Simulation summary

r2SCAN gives monoclinic GeTaSi2C3Sn in Cm, monoclinic a mean bond length between the Ta site and its 4 nearest neighbours of 2.280 Å.
HSE06 predicts that monoclinic Zn4TaPN6 in Cm, monoclinic has a mean bond length between the Ta site and its 4 nearest neighbours of 1.939 Å.